## low-density amorphous InGaZnO4 (4.75 g/cm³), O atom (bonded to 2 Ga and 1 Zn; 3.78 Å from the defect) at an O vacancy holding two H (charge +2; as one H on metal and a hydroxyl; the missing O was bonded to 1 In and 3 Zn; nearest metals Zn at 1.9 Å, In at 1.9 Å, Zn at 2.0 Å, Zn at 3.1 Å and Zn at 3.2 Å)
r2SCAN meta-GGA results
remark: not checked against measurements; a learned potential made the glass; without the cell's charged background, about 0.2 eV higher per unit of positive charge; with the core hole its sign may differ
initial-state O 1s binding-energy shift (relative to its element's mean in the defect-free film): 0.47 eV
initial-state O 1s binding-energy shift (relative to the same atom without the defect): 0.15 eV